{"compound": "SiH4* on bixbyite Y2O3(111) fluorinated to 9.3 F per nm²", "system": "intact molecule, surface coverage 0.52 nm^-2", "method": "r2SCAN+rVV10", "remark": "not checked against measurements; one of several forms of this termination", "adsorption energy (negative if bound) [eV]": -0.39}
{"compound": "amorphous In-Ga-Zn-O (In:Ga:Zn = 1:2:1)", "system": "O atom (bonded to 1 In, 1 Ga and 1 Zn at 1.81 to 2.08 Å), defect-free quenched configuration #1", "method": "HSE06 on r2SCAN geometries", "remark": "such values missed their lab check; a learned potential made the glass", "¹⁷O C_Q [MHz]": 5.17}
{"compound": "methylated amorphous SiO2 (a model of SiOCH), with 2.8 Si-CH3 and 1.4 OH per nm², carrying the product of C-H* + RuO4 → C-(RuO4·H)*", "system": "reaction RuO2(OH)(μ-O)* + H2 → (RuO2(OH)(μ-O)·H2)* (with its H-H bond parted), 1.45 nm² cell, gas at 10 Pa", "method": "transition-state theory on optB88-vdW//r2SCAN+rVV10", "remark": "not checked against measurements; a higher saddle may lie on the way; a spin crossing wasn't calculated; one patch of a glass that a learned potential made; the path was followed in a higher electronic state; the slab may have a lower form; with estimated vibrations", "log10 of the net rate per site in s⁻¹ at 150 °C, ignoring competing reactions": -13.9, "log10 of the net rate per site in s⁻¹ at 250 °C, ignoring competing reactions": -10.7, "log10 of the net rate per site in s⁻¹ at 350 °C, ignoring competing reactions": -8.6, "log10 of the net rate per site in s⁻¹ at 450 °C, ignoring competing reactions": -7.1}
{"compound": "cubic Al2 Y1", "space_group": "Fd-3m, no. 227", "system": "V_Al-V_Y divacancy", "method": "RPBE + transition-state theory with r2SCAN vibrations", "remark": "the same calculation in r2SCAN missed its lab check on diffusion in compounds", "log10 of the defect diffusion coefficient in cm²/s at 300 °C": -9.1}
{"compound": "amorphous In-Ga-Zn-O (In:Ga:Zn = 2:2:1)", "system": "O atom (bonded to 1 In, 1 Ga and 2 Zn; 3.49 Å from the defect) at interstitial H (charge +1; as a hydroxyl; nearest metals Ga at 2.3 Å, Ga at 2.5 Å, Ga at 2.5 Å, In at 2.6 Å and Zn at 3.0 Å)", "method": "r²SCAN", "remark": "such values missed their lab check; a learned potential made the glass", "¹⁷O C_Q [MHz]": 2.73, "quadrupolar asymmetry": 0.81}
{"compound": "gaseous SeO2(OH)2⁺", "system": "doublet, cation of: dihydroxodioxoselenium", "method": "ωB97X-D3(BJ)", "Se Hirshfeld charge [e]": 0.88, "min. Hirshfeld charge, single terminal O on central Se [e]": -0.19, "maximum Hirshfeld charge among terminal O ligands on the Se center [e]": 0.03, "Hirshfeld q(OH) per ligand [e]": 0.15, "Hirshfeld spin population on the Se atom": 0.03, "min ρ_spin(terminal O on central Se, Hirshfeld)": 0.10}
{"compound": "ring-opening reaction between aqueous HF2⁻ and the strained-SiO2 model compound Si(OH)2O(SiH2O) via Si–O scission at Si(OH)2-O", "system": "extra explicit waters: 3, etchant: 1 M, mechanism: associative", "method": "DLPNO-CCSD(T)/CBS//B3LYP-D4 plus ωB97M-V/SMD solvation", "remark": "this method missed its lab check", "Gibbs free energy barrier at 25 °C (largest rise from the reactants or any preceding minimum) [kJ/mol]": 26.3, "common logarithm of the transition-state theory (TST) rate per bond per second in 1 molar etchant at 25 °C": 8.2}
{"compound": "tetragonal Al3 Zr1", "space_group": "I4/mmm, no. 139", "system": "Mg-on-Zr substitution, D0_23 structure", "method": "r²SCAN", "remark": "not checked against measurements", "relative formation energy of Mg (most stable site = 0) under extreme Al-rich conditions, at which a native defect forms at no energy cost [eV]": 0.00, "relative formation energy of Mg (most stable site = 0) under extreme Zr-rich conditions, at which a native defect forms at no energy cost [eV]": 2.58, "ΔE_f relative to the most stable Mg site (midpoint chemical potentials) [eV]": 0.71}
{"compound": "baddeleyite-type HfO2", "system": "C-on-Hf substitution, direction-averaged, neutral vacancy-interstitial-type complex with carbon off-center, concentration 1x10^20 cm^-3", "method": "PBEsol (partly with r2SCAN force constants) + T-matrix and Boltzmann transport", "remark": "the same calculation in r2SCAN missed its lab check; the host's anharmonic force constants fit less well than usual", "reduction in lattice thermal conductivity at 300 K [%]": 28, "defect contribution to the thermal resistivity at 300 K [m K/kW]": 30}
{"compound": "gas-phase I⁺ formation via e⁻ + AlI → Al + I⁺ + 2e⁻", "method": "B2GP-PLYP-D3(BJ)//ωB97X-D3(BJ)", "remark": "not checked against measurements", "thermochemical threshold at 0 K [eV]": 13.97}
{"compound": "amorphous In-Ga-Zn oxide (In:Ga:Zn = 1:3:2)", "system": "In atom (bonded to 6 O; 3.20 Å from the defect) at interstitial H (charge -1; as H on metal; nearest metals Zn at 1.8 Å, In at 1.9 Å, Ga at 2.7 Å, In at 3.2 Å and Ga at 3.2 Å)", "method": "LAK on r2SCAN geometries", "remark": "such values missed their lab check, which had only other elements; a learned potential made the glass; usually not the lowest form at this charge", "¹¹⁵In nuclear quadrupole coupling constant (C_Q) [MHz]": -240}
{"compound": "CHCHCHCHC adsorbed on Mo(321)", "method": "rev-vdW-DF2", "remark": "this method missed its lab check", "ΔE_form (ref. CH4(g) and H2(g)) [eV]": 3.08}
{"compound": "unsupported (100) nanosheet comprising 6 cationic layers of orthorhombic Pca21-ZrO2", "system": "polar axis c, 1×2 cell, bare, doped with 1 Sr for Zr and 1 O vacancy per 51 Å² cell, dopants in the middle layers", "method": "PBEsol on r2SCAN+rVV10 geometries", "remark": "not checked against measurements; the doped film is only metastable", "E_sol (from rock-salt SrO, releasing m-ZrO2) [eV per Sr]": 1.064, "unsigned change in vacuum-level step relative to the undoped film [eV]": 0.46}
{"compound": "P impurity at the Σ5 (310)[001] symmetric tilt grain boundary in face-centered cubic Rh", "system": "solute concentration at the boundary of 1 atom/0.91 nm²", "method": "GGA-PBEsol", "remark": "the same calculation in r2SCAN missed its lab check", "ΔE_seg for the most stable segregation site, bulk Rh substitutional reference (negative = attractive) [eV]": -1.77}
{"compound": "gas-phase reaction Mg(thd)2 + H2O → Mg(OH)(thd) + Hthd", "system": "thd: 2,2,6,6-tetramethyl-3,5-heptanedionato", "method": "ωB97M-V//PBE0-D3(BJ)", "remark": "not checked against measurements", "ΔH_rxn at 298 K [kJ/mol]": 137.8, "Δ_rG (298 K, 1 bar) [kJ/mol]": 118, "Δ_rG (500 K, 1 bar) [kJ/mol]": 102, "Δ_rG (700 K, 1 bar) [kJ/mol]": 85}
{"compound": "CuI + H2 → CuH2I (gas phase, oxidative addition)", "method": "r2SCAN-D4//ωB97X-D3(BJ)", "remark": "the same calculation in ωB97M-V missed its lab check on transition metals' reaction enthalpies; a species has a lower, rearranged form; the path may end in a higher isomer of the product; a species is a high-lying triplet, not what would really form", "Δ_rH(298 K) [kJ/mol]": 182.5}
{"compound": "C–I pair (neutral atoms, isolated)", "system": "lowest-energy electronic solution found, classical scattering integral over the repulsive part of the pair potential, energy as E_CM", "method": "scalar-relativistic ωB97M-V", "remark": "not checked against measurements", "transport cross section at 100 eV [Å²]": 3.09, "transport cross section at 300 eV [Å²]": 1.72, "transport cross section at 1000 eV [Å²]": 0.804, "transport cross section at 3000 eV [Å²]": 0.345}
{"compound": "CH4 on p(2×1)-O/W(110), 0.5 ML O in threefold hollows", "system": "intact molecule, surface coverage 0.88 nm^-2", "method": "r2SCAN+rVV10", "adsorbate net charge from Bader analysis [e]": -0.01, "work function shift upon adsorption [eV]": -0.11}
{"compound": "gas-phase reaction In(tBu)3 → InH(tBu)2 + Me2C=CH2", "method": "ωB97M-V//PBE0-D3(BJ)", "remark": "not checked against measurements", "one-step enthalpic barrier at 298 K [kJ/mol]": 150.5, "Gibbs free energy of activation at 298 K and 1 bar (one step) [kJ/mol]": 154, "Gibbs free energy of activation at 500 K and 1 bar (one step) [kJ/mol]": 155, "Gibbs free energy of activation at 700 K and 1 bar (one step) [kJ/mol]": 157}
{"compound": "gas-phase dissociative electron attachment e⁻ + BH2Et → BH2⁻ + C2H5", "method": "r2SCAN-D4//ωB97X-D3(BJ)", "remark": "not checked against measurements; a ground state's spin is unsure", "thermochemical threshold at 0 K [eV]": 3.53}
{"compound": "Σ5 (210)[001] symmetric tilt coincidence-site-lattice boundary in CsCl-type RuAl with Si occupying the Ru site", "system": "solute concentration at the boundary of 1 atom/1.19 nm²", "method": "RPBE", "remark": "not checked against measurements", "change in ideal work of separation per segregant atom, Rice-Wang thermodynamic model, segregant at its most favourable site on either fracture surface (negative if embrittling) [eV]": -0.86}
{"compound": "C54 TiSi2(001) with 8.3 O atoms per nm², deposited at random and annealed", "system": "mean of 2 samples, 157 Å² surface cell, with a the shortest axis and c the longest", "method": "PBEsol + Boltzmann transport", "remark": "the same calculation in r2SCAN missed its lab check on pure metals; the bare face reconstructs in this cell", "drift-momentum loss fraction 1 − p on electron scattering (specular = 0)": 0.803, "excess resistivity × film thickness per surface, thick-film limit, mean over current directions [μΩ cm nm]": 13.24, "(ρ_film − ρ_0)·t/2 for a thick film with two identical surfaces, j ∥ [100] [μΩ cm nm]": 14.55, "(ρ_film − ρ_0)·t/2 for a thick film with two identical surfaces, j ∥ [010] [μΩ cm nm]": 11.93}
{"compound": "adsorbate-free α-Al2O3(0001)", "system": "etch step CF4(g) → CF2 (on 1 O) + 2 F (each on 1 Al) (CF4 breaking its C-F bond), cell area 1.37 nm²", "method": "r2SCAN+rVV10", "zero-point correction to the activation barrier from the adsorbed state [eV]": -0.03, "difference in zero-point vibrational energy between the transition state and the separated reactants [eV]": 0.00, "ΔZPE of adsorption before reaction [eV]": 0.03, "zero-point vibrational energy correction to the reaction energy, separated reactants to product [eV]": 0.00}
{"compound": "rutile TiO2 with 1 Ca for Ti and 1 O vacancy in 12 formula units", "system": "lowest arrangement found, stress-free, space group Pm, the ideal rutile cell's axes a ≤ b, single domain at 0 K and fixed strain", "method": "r2SCAN+rVV10 with PBEsol's Born charges and ε∞", "remark": "this method missed its lab check; the rutile cell is partly reconstructed; the rutile cell can't hold a distortion that may lower it; a very soft mode makes the permittivity uncertain along one axis; functionals disagree on whether it's polar; the cell is polar, so this may be a frozen ferroelectric's response; undoped rutile TiO2 comes out much too soft", "directionally averaged static relative permittivity ε_r": 215, "static k-value in the a direction": 112, "ε_b(0)": 112, "ε_c(0)": 422}